When gaseous Ta(allyl)Cl4 (name: (allyl)tetrachlorotantalum) is calculated with ωB97M-V without VV10//ωB97X-D3(BJ) (remark: not checked against measurements), the mean electronic polarisability at zero frequency is 20.5 Å^3. When gaseous GeH3(SiMe3) (name: (trimethylsilyl)germane) is calculated with ωB97M-V without VV10//ωB97X-D3(BJ) (remark: not checked against measurements), the mean electronic polarisability at zero frequency is 15.1 Å^3. When gaseous AlH3(OMe2) (name: (dimethyl ether)trihydridoaluminium) is calculated with ωB97M-V without VV10//ωB97X-D3(BJ) (remark: not checked against measurements), the mean electronic polarisability at zero frequency is 9.59 Å^3. When gaseous HfCl(NH2) (name: amidochlorohafnium) is calculated with ωB97M-V without VV10//ωB97X-D3(BJ) (remark: not checked against measurements; the spin-orbit correction may lower a closed shell slightly too much), the mean electronic polarisability at zero frequency is 13.5 Å^3. We ran ωB97M-V without VV10//ωB97X-D3(BJ) on gaseous IrMe(CO)2 (name: dicarbonyl(methyl)iridium) (remark: not checked against measurements) and found that its mean electronic polarisability at zero frequency is 12.3 Å^3. We ran ωB97M-V without VV10//ωB97X-D3(BJ) on gaseous TaF4(OH) (name: tetrafluoro(hydroxo)tantalum) (remark: not checked against measurements) and found that its mean electronic polarisability at zero frequency is 6.56 Å^3. When gaseous Se(CF3)2 (name: bis(trifluoromethyl)selenium) is calculated with ωB97M-V without VV10//ωB97X-D3(BJ) (remark: not checked against measurements), the mean electronic polarisability at zero frequency is 8.74 Å^3. We ran ωB97M-V without VV10//ωB97X-D3(BJ) on gaseous Ru(NMe2) (name: (dimethylamido)ruthenium) (remark: not checked against measurements) and found that its mean electronic polarisability at zero frequency is 12.9 Å^3. We ran ωB97M-V without VV10//ωB97X-D3(BJ) on gaseous AlMe(SiMe3) (name: methyl(trimethylsilyl)aluminium) (remark: not checked against measurements) and found that its mean electronic polarisability at zero frequency is 19.1 Å^3. We ran ωB97M-V without VV10//ωB97X-D3(BJ) on gaseous BMe2(NH3) (name: amminedimethylboron) (remark: not checked against measurements) and found that its mean electronic polarisability at zero frequency is 11.7 Å^3. When gaseous Ge(OEt)3 (name: triethoxogermanium) is calculated with ωB97M-V without VV10//ωB97X-D3(BJ) (remark: not checked against measurements), the mean electronic polarisability at zero frequency is 18.1 Å^3. When gaseous HfCl2(OEt) (name: dichloro(ethoxo)hafnium) is calculated with ωB97M-V without VV10//ωB97X-D3(BJ) (remark: not checked against measurements), the mean electronic polarisability at zero frequency is 15.4 Å^3. We ran ωB97M-V without VV10//ωB97X-D3(BJ) on gaseous MoCp2H2 (name: bis(cyclopentadienyl)dihydridomolybdenum) (remark: not checked against measurements) and found that its mean electronic polarisability at zero frequency is 20.5 Å^3. We ran ωB97M-V without VV10//ωB97X-D3(BJ) on gaseous CoF(OH) (name: fluoro(hydroxo)cobalt) (remark: not checked against measurements) and found that its mean electronic polarisability at zero frequency is 4.56 Å^3. We ran ωB97M-V without VV10//ωB97X-D3(BJ) on gaseous AlMe(OSiMe3) (name: methyl(trimethylsiloxo)aluminium) (remark: not checked against measurements) and found that its mean electronic polarisability at zero frequency is 17.6 Å^3. When gaseous HfCl(NMe2) (name: chloro(dimethylamido)hafnium) is calculated with ωB97M-V without VV10//ωB97X-D3(BJ) (remark: not checked against measurements; the spin-orbit correction may lower a closed shell slightly too much), the mean electronic polarisability at zero frequency is 17.5 Å^3. We ran ωB97M-V without VV10//ωB97X-D3(BJ) on gaseous BiBr3 (name: bismuth tribromide) (remark: not checked against measurements) and found that its mean electronic polarisability at zero frequency is 16.9 Å^3. We ran ωB97M-V without VV10//ωB97X-D3(BJ) on gaseous SnCl4(py) (name: tetrachloro(pyridine)tin) (remark: not checked against measurements) and found that its mean electronic polarisability at zero frequency is 23.4 Å^3. We ran ωB97M-V without VV10//ωB97X-D3(BJ) on gaseous Ni(CO) (name: carbonylnickel) (remark: not checked against measurements) and found that its mean electronic polarisability at zero frequency is 6.84 Å^3. We ran ωB97M-V without VV10//ωB97X-D3(BJ) on gaseous Ru(allyl)2 (name: bis(allyl)ruthenium) (remark: not checked against measurements; a ground state's spin is unsure) and found that its mean electronic polarisability at zero frequency is 16.3 Å^3. When gaseous HfF2(NMe2)2 (name: bis(dimethylamido)difluorohafnium) is calculated with ωB97M-V without VV10//ωB97X-D3(BJ) (remark: not checked against measurements), the mean electronic polarisability at zero frequency is 16.0 Å^3. When gaseous MoCl3(NH2) (name: amidotrichloromolybdenum) is calculated with ωB97M-V without VV10//ωB97X-D3(BJ) (remark: not checked against measurements), the mean electronic polarisability at zero frequency is 14.3 Å^3. We ran ωB97M-V without VV10//ωB97X-D3(BJ) on gaseous SnMe3 (name: trimethyltin) (remark: not checked against measurements) and found that its mean electronic polarisability at zero frequency is 12.9 Å^3. When gaseous SiH2(NHtBu) (name: (tert-butylamido)dihydridosilicon) is calculated with ωB97M-V without VV10//ωB97X-D3(BJ) (remark: not checked against measurements), the mean electronic polarisability at zero frequency is 14.0 Å^3.